Simulation summary

DFT-HSE06 predicts that antimony atom replacing selenium in a free-standing InSe monolayer (remark: a charge is only barely stable) has a highest stable charge of 1 e and a lowest stable charge of -1 e. DD-RSH-CAM predicts that a substitutional O dopant (OTe) in t-Te (remark: a charge may not be stable; this method missed its lab check) has a highest stable charge of 0.00 e and a lowest stable charge of -2 e. DD-RSH-CAM predicts that Cl at an interstitial site (Cl_i) in 4H-SiC (remark: a lower state may be missing; this method missed its lab check) has a highest stable charge of 1 e and a lowest stable charge of -1 e. DD-RSH-CAM gives Pt at an interstitial site (Pt_i) in h-BN (space group P6_3/mmc) (remark: a lower state may be missing; this method missed its lab check) a highest stable charge of 2 e and a lowest stable charge of -2 e. DFT-HSE06 gives a Ni-on-Li substitution (NiLi) in ferroelectric LiNbO3 (remark: a further charge may be stable; this method missed its lab check) a highest stable charge of 3 e and a lowest stable charge of -1 e. DD-RSH-CAM predicts that Mg at an interstitial site (Mg_i) in zinc blende GaP (remark: a lower state may be missing; this method missed its lab check) has a highest stable charge of 2 e and a lowest stable charge of 0.00 e. DFT-HSE06 gives interstitial Fe in 2H-WS2 (space group P63/mmc) (remark: a lower state may be missing; a charge may not be stable; this method missed its lab check) a highest stable charge of 2 e. r²SCAN with HSE06 band edges gives a Sb-on-Al substitution (SbAl) in YAl3N4 (space group Cm) (ordered alloy, Wyckoff position 2a, coordinated by 4 N at an average distance of 1.96 Å) (remark: a further charge may be stable) a highest stable charge of 2 e and a lowest stable charge of -2 e. DFT-HSE06 gives a substitutional Fe dopant (FeSi) in diamond cubic Si (remark: a further charge may be stable; this method missed its lab check) a highest stable charge of 0.00 e and a lowest stable charge of -1 e. r²SCAN with HSE06 band edges gives a Be-on-Si substitution (BeSi) in β-Si3N4 (space group P6_3/m) (remark: a further charge may be stable) a highest stable charge of 0.00 e and a lowest stable charge of -2 e. DFT-HSE06 gives As on S's site in zinc-blende ZnS (space group F-43m) (remark: a charge may not be stable; not checked against measurements) a highest stable charge of 2 e. DD-RSH-CAM gives a Co-on-Zn substitution (CoZn) in zincite (ZnO) (remark: a charge may not be stable; this method missed its lab check) a highest stable charge of 3 e. DFT-HSE06 gives a Ta-on-Cd substitution (TaCd) in wurtzite CdS (remark: a further charge may be stable) a highest stable charge of 3 e and a lowest stable charge of 0.00 e. DD-RSH-CAM gives Sc on Zn's site in ZnInGaO4 (space group R3m) (remark: a further charge may be stable; this method missed its lab check) a highest stable charge of 1 e and a lowest stable charge of 0.00 e. DFT-HSE06 predicts that H at an interstitial site (H_i) in MgO (space group Fm-3m) has a highest stable charge of 1 e and a lowest stable charge of -1 e. DFT-HSE06 predicts that a B-on-O substitution (BO) in A-type La2O3 (lattice site of multiplicity 1 and Wyckoff letter a, bonded to 6 La and 6 O, bond lengths averaging 2.94 Å) (remark: a further charge may be stable) has a highest stable charge of 5 e and a lowest stable charge of -3 e. r²SCAN with HSE06 band edges gives interstitial F in Dy2O3 (space group Ia-3) (remark: a lower state may be missing; a further charge may be stable) a highest stable charge of 0.00 e and a lowest stable charge of -1 e. DD-RSH-CAM gives Y on Hf's site in HfSiO4 (space group I41/amd) (remark: a lower state may be missing; the carriers may be the host's own; a charge may not be stable; a further charge may be stable; this method missed its lab check) a highest stable charge of 1 e. DFT-HSE06 gives K on Ti's site in rutile TiO2 (space group P42/mnm) a highest stable charge of 1 e and a lowest stable charge of -3 e. r²SCAN with HSE06 band edges gives Be on Si's site in Si2ON2 (space group Cmc21) (remark: a further charge may be stable) a highest stable charge of 0.00 e and a lowest stable charge of -2 e. dielectric-dependent range-separated hybrid r²SCAN gives Sc on Mo's site in free-standing monolayer 2H-MoTe2 (remark: a charge is only barely stable) a highest stable charge of 1 e and a lowest stable charge of -2 e. DD-RSH-CAM gives As on Al's site in rhombohedral LaAlO3 (space group R-3c) (remark: a further charge may be stable) a highest stable charge of 2 e and a lowest stable charge of 0.00 e. DFT-HSE06 gives a Ga-on-Pb substitution (GaPb) in macedonite (PbTiO3) (remark: not checked against measurements) a highest stable charge of 1 e and a lowest stable charge of -1 e. DFT-HSE06 predicts that C at an interstitial site (C_i) in tetragonal HfO2 (remark: a lower state may be missing; a further charge may be stable; this method missed its lab check) has a highest stable charge of 4 e and a lowest stable charge of 0.00 e. DD-RSH-CAM predicts that a Ge-on-Ba substitution (GeBa) in tetragonal BaTiO3 (space group P4mm) (remark: the perfect host is probably unstable at 0 K; a further charge may be stable) has a highest stable charge of 2 e and a lowest stable charge of 0.00 e. r²SCAN with HSE06 band edges gives Pt at an interstitial site (Pt_i) in zinc blende GaAs (remark: a lower state may be missing; a further charge may be stable) a highest stable charge of 1 e and a lowest stable charge of 0.00 e. DFT-HSE06 gives an As-on-Zr substitution (AsZr) in ZrO2 (space group P4_2/nmc) (remark: this method missed its lab check) a highest stable charge of 1 e and a lowest stable charge of -1 e. DFT-HSE06 predicts that a C-on-F substitution (CF) in rhombohedral AlF3 (remark: a further charge may be stable) has a highest stable charge of 3 e and a lowest stable charge of -3 e. DD-RSH-CAM predicts that Be on Al's site in ScAl7N8 (space group Cm) (an ordered alloy, on the 2a site with 4 N neighbours at a mean 1.91 Å) (remark: the carriers may be the host's own; a charge may not be stable; this method missed its lab check) has a highest stable charge of 1 e. r²SCAN with HSE06 band edges predicts that H at an interstitial site (H_i) in B-Nb2O5 (remark: a lower state may be missing; a further charge may be stable; not checked against measurements) has a highest stable charge of 1 e and a lowest stable charge of 0.00 e. DFT-HSE06 gives a Ti-on-Al substitution (TiAl) in cubic AlAs (remark: this method missed its lab check) a highest stable charge of 1 e and a lowest stable charge of -1 e. DD-RSH-CAM gives interstitial Ta in rhombohedral YOF (space group R-3m) (remark: a lower state may be missing; a further charge may be stable; this method missed its lab check) a highest stable charge of 5 e and a lowest stable charge of 0.00 e.